DFT results

| compound | symmetry | case | method | remark | result |
|---|---|---|---|---|---|
| thermal atomic layer deposition of Mo on Mo(321) using Mo((CH3)3CN)2(N(CH3)2)2 followed by CH3OH | - | doses: 10 Pa for 2 s then 100 Pa for 10 s, with 5 s purges | a mean-field microkinetic model on rev-vdW-DF2 (worse than guessing on published processes) | this model missed its lab check; every site acts as a step edge in the model; the model has no sink for the precursor's carbon, so any that stays limits growth; saturation is unsure, as dense layers rebuild the surface; no growth of Mo, with solid C favoured; that may be false, as this functional puts deposition too far uphill; not yet steady | net number of Mo atoms deposited per unit area per cycle at 200 °C 0.00 atoms/nm² |
| aqueous GeH(GeH3)2–H + F⁻ reaction (Ge–H scission, cluster model of germanium) | - | 3 more waters included explicitly, 1 mol dm⁻³ etchant, proceeds directly with no adduct | PBE0-D3(BJ)/SMD//B3LYP-D4 | this method missed its lab check; the change with temperature is unreliable; ωB97M-V's barriers for Ge and SiGe are far above those from measured etch rates | log10 k (Eyring, per bond, k in s⁻¹, 80 °C, 1 M etchant) -13.3 |
| alpha-Al2O3 | R-3c | N on O's site next to interstitial H, charge 0, C1 symmetry, local vibrational mode: the 2nd highest of 3, a bend or wag of H across its bond to N | PBEsol at r2SCAN's lattice | - | harm. freq. 1241 cm-1 |
| electron-induced dipolar dissociation (DD) of an isolated NBr molecule into N⁺ and Br⁻ | - | - | r2SCAN-D4//ωB97X-D3(BJ) | not checked against measurements | reaction threshold energy from thermochemistry at 0 K 13.89 eV |
| ring-C6 adsorbed on Ru/Si-terminated CsCl-type RuSi(110) | - | ring-C6: a ring of bare carbon atoms | optB88-vdW//rev-vdW-DF2 | the same calculation in rev-vdW-DF2 missed its lab check; the surface itself rearranges | formation energy relative to CH4(g) and H2(g) 11.41 eV |
| PtTe (platinum telluride) | R-3m, rhombohedral | r²SCAN geometry | r2SCAN+SOC + Boltzmann transport with a constant mean free path | not checked against measurements; without dispersion, so weakly bound layers or chains may lie too far apart | orbital contribution to the transverse MR ratio (3-axis avg., B·λ = 100 T·nm) 0.54 %; orbital contribution to the transverse MR ratio (3-axis avg., B·λ = 1000 T·nm) 23 %; longitudinal Lorentz-force magnetoresistance Δρ/ρ0 (three-axis mean, B × mean free path = 100 T nm) 0.46 %; longitudinal Lorentz-force magnetoresistance Δρ/ρ0 (three-axis mean, B × mean free path = 1000 T nm) 22 % |
| interstitial In in amorphous TiN | - | relaxed from the largest voids, site-averaged | PBEsol on r2SCAN geometries | the same calculation in r2SCAN missed its lab check; a learned potential made the glass; other atoms move most in some hops; the glass settled further at some sites; single hops understate the barrier to diffusion | lowest single-hop migration barrier 2.85 eV; solution energy at the transition state of the lowest-barrier hop (bulk In reference) 3.89 eV |
| gas-phase dissociative electron attachment e⁻ + SiMe(OMe)3 → Si(OMe)3⁻ + CH3 | - | - | B2GP-PLYP-D3(BJ)//ωB97X-D3(BJ) | not checked against measurements | reaction threshold energy from thermochemistry at 0 K 2.76 eV |
| solid Al2(C7H10F6NO2)2(Me)4 (C7H10F6NO2 has SMILES COCCNCC([O-])(C(F)(F)F)C(F)(F)F) | - | molecular solid in P21/c, primitive cell of 2 formula units, assumed to pack like the corresponding indium compound | rev-vdW-DF2 | - | average aluminum–oxygen bond length 2.034 Å; average aluminum–carbon bond length 1.987 Å; average aluminum–nitrogen bond length 2.176 Å; smallest intermolecular O–H separation 2.34 Å; smallest intermolecular C–H separation 2.62 Å; smallest intermolecular F–H separation 2.42 Å |
| Rh4 on θ-TaN(0001) terminated by a full NH layer in place of the next N | - | lowest total energy among the structures sampled, no cluster-surface reaction | r2SCAN+rVV10 | this method missed its lab check; rests on an intact structure that is metastable against reacting with the surface; the program warned about an electronic state; the slab's magnetism may be an artefact; an idealized termination | binding energy per atom relative to isolated adatoms (positive = bound) 1.17 eV; dissociation energy for loss of one atom as an isolated adatom 2.15 eV; E_f/atom, referenced to the bulk metal 2.80 eV; E_bind per atom, free-atom reference (positive = stable) 2.99 eV; fragmentation energy into adsorbed clusters of 2 and 2 atoms 3.24 eV |
| polar orthorhombic (Pca21) Hf0.5Zr0.5O2 with La on 6.25% of the cation sites and compensating vacancies on 1.56% of the O sites | - | (111) film at -1% biaxial strain, one quasi-random Hf15Zr15La2O63 cell, uniform polarization reversal with oxygen crossing the cation planes, through Pbcm | r2SCAN+rVV10 | this method missed its lab check; real films switch at far lower fields | intrinsic Ec from the steepest slope of the path (forward) 15.8 MV/cm; intrinsic coercive field for backward switching, from the steepest slope of the energy path 15.2 MV/cm |
| Ga dangling bond back-bonded to three N atoms near the interface of Si3N4 on the polar faces of Al0.25Ga0.75N | - | 0.6 Å into the Al0.25Ga0.75N from interface 1, the metal face, (0001), of Al0.25Ga0.75N against Si3N4, total charge 0, reaction: Ga-H + H′2 → Ga-H′ + HH′ | RPBE | one path at one site in one model; the bonds that change differ from those named; not checked against measurements | IS energy vs. isolated neutral passivated site + H2(g) 1.11 eV; transition-state energy ETS referenced to the isolated neutral passivated dangling bond and H2(g) 2.15 eV; energy of the final state with respect to the neutral passivated site alone and a free H2 molecule 1.11 eV |
| β-phase Si3N4(0001) covered by 6.0 OH and 6.0 NH per nm² | - | reaction O-H* + HfCp2Me2 → O-Hf(C5H5)2Me* + CH4 (HfCp2Me2 = bis(cyclopentadienyl)dimethylhafnium), supercell area 1.50 nm², p_gas = 10 Pa | transition-state theory on HSE06-D3(BJ)//r2SCAN+rVV10 | r2SCAN+rVV10 missed its lab check on sticking probabilities; the slab has a lower form | log10 of the net rate per site in s⁻¹ at 150 °C, ignoring competing reactions 1.9; log10 of the net rate per site in s⁻¹ at 250 °C, ignoring competing reactions 1.2; log10 of the net rate per site in s⁻¹ at 350 °C, ignoring competing reactions 0.7; log10 of the net rate per site in s⁻¹ at 450 °C, ignoring competing reactions 0.4 |
| RuAl | Pm-3m | free-standing 1.04 nm thick (100) film, 7 atomic layers, both faces Al-terminated, with 5.6 Cl atoms/nm² adsorbed in an ordered layer on the top face | RPBE on rescaled r2SCAN geometries | this method missed its lab check on elements' work functions | average work function of the top and bottom surfaces 4.03 eV |
| second transition state in the aqueous cleavage of the Ti-N bond of Ti(OH)3-NHTi(OH)3 (a cluster model of the oxidised surface of a nitride of Ti) by H3PO4 | - | 3 further explicit waters, etchant at 1 mol/L, a path on which the metal first binds the new group; at this point: Ti-N breaks | B3LYP-D4/C-PCM | - | Ti-N bond distance (bond to the leaving group) 3.136 Å; imag. freq. (abs. value) 79 cm-1 |
| reaction cyclo[CH(SiH2)CHCHCHCH]* → (Cp)* + SiH2* on Si-terminated ZrSi2(021) (axes c < a < b) | - | - | harmonic transition-state theory on rev-vdW-DF2 | this method missed its lab check on barriers | log10 kf(200 °C) in s⁻¹ 5.9; log10 kf(300 °C) in s⁻¹ 7.2; log10 kf(400 °C) in s⁻¹ 8.2; log10 of the reverse rate coefficient in s⁻¹ per surface site at 300 °C, for unit coverages of the reacting species 4.4 |
| hydrogen in-diffusion at Cu(111) | - | the most weakly bound atom of an adsorbed layer of 15.8 H atoms/nm² (8 per cell), with the others left on the surface, from its most stable site up to 2.15 Å deep to that 2.15 to 4.3 Å deep, no tunneling | BEEF-vdW + harmonic transition-state theory on rescaled rev-vdW-DF2 geometries and vibrations | not checked against measurements; metastable, as a structure with another adatom moved lies lower; the saddle leads to a state with another adatom moved | log₁₀(k/s⁻¹) at 200 °C 10.6; log₁₀(k/s⁻¹) at 300 °C 11.0; log₁₀(k/s⁻¹) at 400 °C 11.3 |
| the reaction CHCHCHC* + O* → CCHCHC* + OH* on Ru(0001) | - | - | harmonic transition-state theory on rev-vdW-DF2 | this method missed its lab check on barriers | log10 of the forward reaction rate per site in s⁻¹ at unit coverages and 200 °C -1.5; log10 of the forward reaction rate per site in s⁻¹ at unit coverages and 300 °C 1.1; log10 of the forward reaction rate per site in s⁻¹ at unit coverages and 400 °C 3.0; log10 of the reverse rate coefficient in s⁻¹ per surface site at 300 °C, for unit coverages of the reacting species 4.9 |
| TiN(001)/monoclinic ZrO2(010)/TiN(001) capacitor with excess oxygen (5.5 atoms/nm²) | - | added O atom (bonded to 6 Ti at 2.16 to 2.27 Å; 4.3 Å into the electrode from the electrode's outer plane) at O on N's site (4.3 Å into the electrode from the electrode's outer plane) in a stack | r2SCAN ΔSCF | atoms' shifts narrowly missed their lab check; one small model of the interface; the shift's zero is unsure by a few tenths of an eV; includes this model's interface dipole | binding-energy shift of the O 1s photoelectron line from its mean position in defect-free m-ZrO2(010) at 3–5.5 Å from the metal 0.80 eV |
| SiF3CH3(ads) → SiF2CH3(ads) + F(ads) on Si-terminated C54-phase TiSi2(111) | - | - | optB88-vdW//rev-vdW-DF2 | the same calculation in rev-vdW-DF2 missed its lab check | activation energy (Ea) relative to the adsorbed reactant state 0.99 eV; saddle-point energy with respect to the gaseous reactant 0.63 eV |
| Rh(CH2CHCH2)3* dissociation into Rh(CH2CHCH2)2* and CH2CHCH2* on H-precovered Rh(111) (5.1 H/nm²) | - | in-plane cell area 1.57 nm² | harmonic transition-state theory on optB88-vdW//rev-vdW-DF2 | the same calculation in rev-vdW-DF2 missed its lab check on clean surfaces' barriers; any barrier to entering the layer is left out; only an estimate, as no saddle converged; may be too fast, as any rise to the separated fragments isn't counted | log10 of the reactive sticking probability at 300 °C, assuming no blocking by the layer 0.0 |
| O vacancy with 2 added H atoms near the amorphous Al2O3/amorphous InGa3Zn2O8 interface | - | depth in a-Al2O3 = 1.2 Å, relative to interface 1 | r2SCAN | one site in one model; one charge is only metastable; the glass itself may hold the carrier; includes a wider rearrangement of the stack; the same calculation in HSE06 missed its lab check | Et − Ev (+1/0), a-InGa3Zn2O8 1.79 eV |
| Ge substituting for one Sc atom at a depth of 2.6 Å in Al/Sc-terminated Al3Sc(111) | - | - | rev-vdW-DF2 | - | z(Ge) − z(top atoms of clean surface) -2.04 Å; off-site displacement of Ge 0.55 Å; nearest-neighbor Ge–Al distance 2.79 Å; net charge on germanium (Bader partitioning) -0.84 e; max. host atom displacement 0.22 Å |
| single Mg atom on free-standing graphene with a divacancy whose rim is decorated with one H on each of its 4 atoms | - | where the adatom comes to rest | r2SCAN+rVV10 | - | Bader partial charge of magnesium 0.08 e; Hirshfeld spin moment of Mg 0.00 μ_B; total spin moment M_tot 0 μ_B; shortest Mg-C distance 3.74 Å |
| non-crystalline InGaZnO4 | - | O atom (bonded to 2 In and 2 Ga at 1.93 to 2.44 Å), pristine structure from quench run 6 | r2SCAN with semicore states | such values missed their lab check; a learned potential made the glass | ¹⁷O QCC (C_Q) 3.67 MHz |
| aqueous-phase [Sc(HO2)3(H2O)3] | - | dodecahedral, singlet, ligand bound by 3 O and 2 OH, protonated at O and coordinated O ×2; ligand, in any protonation state: peroxide | ωB97M-V/SMD//B3LYP-D4 with 12 explicit outer waters | - | total intrinsic atomic orbital (IAO) charge on the outer waters 0.13 e |
| Ti(NH2)F3* + H* → Ti(NH2)F2* + HF* step on the (100) surface of TiN with mixed N/Ti termination | - | - | harmonic transition-state theory on optB88-vdW//rev-vdW-DF2 | the same calculation in rev-vdW-DF2 missed its lab check on barriers; freeing the products takes more than this barrier; a reactant or product has no intact minimum | log10 of the forward reaction rate per site in s⁻¹ at unit coverages and 200 °C -11.9; log10 of the forward reaction rate per site in s⁻¹ at unit coverages and 300 °C -7.4; log10 of the forward reaction rate per site in s⁻¹ at unit coverages and 400 °C -4.2 |
| amorphous oxide with a metal composition of In:Ga:Zn = 2:3:1 | - | nearest metal to an H on metal at interstitial H (charge -1) | LAK on r2SCAN geometries | such values missed their lab check; a learned potential made the glass; most sites include a lasting rearrangement of the glass; most sites probably have a lower form | mean absolute ⁷¹Ga quadrupolar coupling constant C_Q over 4 sites where that atom is Ga 16.8 MHz; minimum absolute ⁷¹Ga quadrupolar coupling constant C_Q among 4 sites where that atom is Ga 10.2 MHz; absolute ⁷¹Ga C_Q (highest of 4 sites where that metal is Ga) 25.8 MHz; SD (1σ) of absolute ⁷¹Ga C_Q values (4 Ga sites) 7.1 MHz |
| slab model of the monoclinic HfO2 (001) surface (P21/c, free-standing, 6 cation layers) | - | NH groups replacing surface oxygen one for one, 1 per 26 Å² on each face | r2SCAN+rVV10 | not checked against measurements; sensitive to the arrangement of H | unsigned vacuum potential jump ΔV_vac between opposite faces 0.00 eV; ionization energy shift with respect to the bare film (referenced to the bulk band edge, average of both faces) -1.02 eV |
| the gas-phase dissociative electron attachment e⁻ + MeCH=NH → CH3CNH + H⁻ | - | parent molecule: ethanimine | B2GP-PLYP-D3(BJ)//ωB97X-D3(BJ) | not checked against measurements | reaction threshold energy from thermochemistry at 0 K 3.44 eV |
| Sn-alloyed anatase TiO2 with 1 Sn on the Ti sublattice per 8 formula units | - | P-42m symmetry, under stress-free conditions | r2SCAN+rVV10 | not checked against measurements | theoretical band gap 2.58 eV |
| bare anatase TiO2 (101) slab | - | etch step *TiF3 + HF(g) → *TiF3-F + H (on 1 O) (HF splitting its H-F bond; once the site has reacted with 3 HF), surface area of 1.16 nm² per cell | transition-state theory on HSE06-D3(BJ)//r2SCAN+rVV10 | not checked against measurements; a lower path may exist | log10 of the gas-surface reaction rate per open site in s⁻¹ at 1 Torr and 250 °C, gas phase as the initial state 2.7; log10 of the gas-surface reaction rate per open site in s⁻¹ at 1 Torr and 600 °C, gas phase as the initial state 2.8; log10 of the rate coefficient in s⁻¹ for crossing the activation barrier from the adsorbed state, 25 °C -1.4; log10 of the rate coefficient in s⁻¹ for crossing the activation barrier from the adsorbed state, 250 °C 5.1; log10 of the rate coefficient in s⁻¹ for crossing the activation barrier from the adsorbed state, 600 °C 8.5 |